First-principles data

Calculations on BiInO3 (bismuth indate) (R3c) with r2SCANh yield a magnetic moment per atom of 0.00 Bohr magnetons per atom.
With r²SCAN, we obtain for CaAl4Ti5N10 (P3m1) an enthalpy of formation of -1.72 eV per atom.
Calculations on the (102) surface of Ir4Ga5P (Pna21) with GGA-PBEsol yield an E_surf of 1.83 J/m2.
With r²SCAN, we obtain for Ti8ON4 (P-4m2) a cell volume per atom of 11.5 Å3/atom.
Calculations on ordered W0.5Mo0.5O3 (P6/mmm) (temperature: 600) with PET-MAD, anharmonic (SCPH), on a structure that the potential relaxed and DFT didn't yield an anharmonicity measure σ^A at 600 K without zero-point motion (SCPH, machine-learned potential) of 1.03.
With r²SCAN, we obtain for FeSn (iron monostannide) (P4/mmm) a magnetic moment per atom of 0.00 Bohr magnetons per atom.
Calculations on ZnH2 (P42/mnm) (temperature: 300, bands: hse06, carriers: electrons, doping: 19) with r2SCAN's bands fitted to HSE06's (with spin-orbit coupling) yield a HSE06+SOC band gap of the bands used of 2.18 eV.
Calculations on kappa-gallium sesquioxide with GGA-PBEsol yield a minimum principal strain per unit electric field along the polar axis of -4.2 pC/N, a maximum thickness-shear mode (TSM) coupling k² of 8.0 %, a maximum e31,f of 0.91 C/m2 and a maximum piezoelectric energy-harvesting FOM (e31,f)²/(ε_0ε_r) of 4.6 GPa.